DFT results

Ni3W4S8Br6 (#149)
functional: r²SCAN+rVV10
remark: the magnetic order is undecided
maximum magnetic moment on an individual atom: 1.54 μB
μ_0M_s: 0.16 T
energy advantage of parallel spin alignment over the best alternative arrangement: 0.0 meV per magnetic atom

Ba3FeWMoO9 (#99)
functional: DFT-r2SCAN
maximum magnetic moment on an individual atom: 3.63 μB
μ_0M_s: 0.00 T
Fermi-level spin polarization magnitude: 0.00 %
energy advantage of parallel spin alignment over the best alternative arrangement: -170 meV per magnetic atom

TiNb2 (#227)
functional: DFT-r2SCAN
maximum magnetic moment on an individual atom: 0.79 μB
μ_0M_s: 0.23 T
Fermi-level spin polarization magnitude: 47 %
energy advantage of parallel spin alignment over the best alternative arrangement: 36 meV per magnetic atom

Fe2Pt2O7 (#2)
functional: r²SCAN+U
maximum magnetic moment on an individual atom: 3.90 μB
μ_0M_s: 0.00 T
energy advantage of parallel spin alignment over the best alternative arrangement: -57 meV per magnetic atom

Ba2SrIr2O9 (#194)
functional: DFT-HSE06
remark: the magnetic order is undecided
maximum magnetic moment on an individual atom: 1.04 μB
μ_0M_s: 0.00 T
energy advantage of parallel spin alignment over the best alternative arrangement: -35 meV per magnetic atom

VFeB3 (Cmcm)
functional: DFT-r2SCAN
maximum magnetic moment on an individual atom: 1.55 μB
μ_0M_s: 0.00 T
Fermi-level spin polarization magnitude: 0.00 %
energy advantage of parallel spin alignment over the best alternative arrangement: -21 meV per magnetic atom

VSbO3 (Pnma)
functional: r²SCAN+U
maximum magnetic moment on an individual atom: 1.59 μB
μ_0M_s: 0.40 T
energy advantage of parallel spin alignment over the best alternative arrangement: 1 meV per magnetic atom

Fe2Co (#139)
functional: DFT-r2SCAN
maximum magnetic moment on an individual atom: 2.94 μB
μ_0M_s: 2.51 T
Fermi-level spin polarization magnitude: 14 %
energy advantage of parallel spin alignment over the best alternative arrangement: 279 meV per magnetic atom
lab value: Fe2Co (phase not stated): saturation magnetisation = 2.43 T (298 K, saturation induction, approximate composition)

RaNiO3 (#99)
functional: DFT-r2SCAN
maximum magnetic moment on an individual atom: 0.50 μB
μ_0M_s: 0.00 T
Fermi-level spin polarization magnitude: 84 %
energy advantage of parallel spin alignment over the best alternative arrangement: 11 meV per magnetic atom

Ti7N (#148)
functional: DFT-r2SCAN
remark: the magnetic order is undecided
maximum magnetic moment on an individual atom: 0.36 μB
μ_0M_s: 0.03 T
Fermi-level spin polarization magnitude: 1 %
energy advantage of parallel spin alignment over the best alternative arrangement: 2 meV per magnetic atom

KBa3O2 (#63)
functional: DFT-r2SCAN
remark: the magnetic order is undecided
maximum magnetic moment on an individual atom: 0.04 μB
μ_0M_s: 0.02 T
Fermi-level spin polarization magnitude: 7 %

Th11Fe12C18 (#217)
functional: DFT-r2SCAN
maximum magnetic moment on an individual atom: 1.99 μB
μ_0M_s: 0.00 T
Fermi-level spin polarization magnitude: 0.00 %
energy advantage of parallel spin alignment over the best alternative arrangement: -64 meV per magnetic atom

Nb2VMo2ReAl2 (#5)
functional: DFT-r2SCAN
maximum magnetic moment on an individual atom: 0.40 μB
μ_0M_s: 0.03 T
Fermi-level spin polarization magnitude: 35 %
energy advantage of parallel spin alignment over the best alternative arrangement: 7 meV per magnetic atom

Sr2AlIrO6 (#225)
functional: DFT-r2SCAN
maximum magnetic moment on an individual atom: 0.69 μB
μ_0M_s: 0.00 T
Fermi-level spin polarization magnitude: 0.00 %
energy advantage of parallel spin alignment over the best alternative arrangement: -24 meV per magnetic atom

stoppaniite (Be3Fe2Si6O18)
functional: r²SCAN+U
maximum magnetic moment on an individual atom: 4.09 μB
μ_0M_s: 0.00 T
energy advantage of parallel spin alignment over the best alternative arrangement: -4 meV per magnetic atom

nickel dichromate (#14)
functional: r²SCAN+U
maximum magnetic moment on an individual atom: 1.67 μB
μ_0M_s: 0.00 T
energy advantage of parallel spin alignment over the best alternative arrangement: -1 meV per magnetic atom

CoNi4Pd4 (I4/mmm)
functional: DFT-r2SCAN
maximum magnetic moment on an individual atom: 2.24 μB
μ_0M_s: 0.67 T
Fermi-level spin polarization magnitude: 70 %
energy advantage of parallel spin alignment over the best alternative arrangement: 82 meV per magnetic atom

FeRh3O6 (#146)
functional: r²SCAN+U
maximum magnetic moment on an individual atom: 3.89 μB
μ_0M_s: 0.00 T
energy advantage of parallel spin alignment over the best alternative arrangement: -2 meV per magnetic atom

Cu2Pt3O8 (C2/m)
functional: r²SCAN+U
maximum magnetic moment on an individual atom: 0.68 μB
μ_0M_s: 0.00 T
energy advantage of parallel spin alignment over the best alternative arrangement: -26 meV per magnetic atom

Y2Os3Si (#194)
functional: DFT-r2SCAN
remark: the magnetic order is undecided
maximum magnetic moment on an individual atom: 0.54 μB
μ_0M_s: 0.18 T
Fermi-level spin polarization magnitude: 22 %
energy advantage of parallel spin alignment over the best alternative arrangement: 1 meV per magnetic atom

Ac3Co2NbO9 (#14)
functional: r²SCAN+U
maximum magnetic moment on an individual atom: 2.57 μB
μ_0M_s: 0.00 T
energy advantage of parallel spin alignment over the best alternative arrangement: -53 meV per magnetic atom

Lu2CrSbO7 (#91)
functional: r²SCAN+U
remark: the magnetic order is undecided
maximum magnetic moment on an individual atom: 2.43 μB
μ_0M_s: 0.27 T
energy advantage of parallel spin alignment over the best alternative arrangement: 0.0 meV per magnetic atom

Mn3FeGe4 (#146)
functional: DFT-r2SCAN
remark: the magnetic order is undecided
maximum magnetic moment on an individual atom: 2.79 μB
μ_0M_s: 1.01 T
Fermi-level spin polarization magnitude: 7 %
energy advantage of parallel spin alignment over the best alternative arrangement: 3 meV per magnetic atom

Gd8W7Mo5O48 (#1)
functional: DFT-r2SCAN
remark: the magnetic order is undecided
maximum magnetic moment on an individual atom: 6.86 μB
μ_0M_s: 0.00 T
energy advantage of parallel spin alignment over the best alternative arrangement: 0.0 meV per magnetic atom